First-principles data

Formula; Symmetry; System; Method; Formation energy with Fermi level in mid gap [eV]
ordered Mg0.4Cd0.6Te0.2S0.8; I-4m2; Li substituting for Mg, optimal growth conditions for forming the defect; r2SCAN+rVV10 with HSE06 band edges; -0.01
magnesium cyanamide; P6_3/mmc; N self-interstitial, optimal growth conditions for forming the defect; r2SCAN with HSE06 band edges; 5.38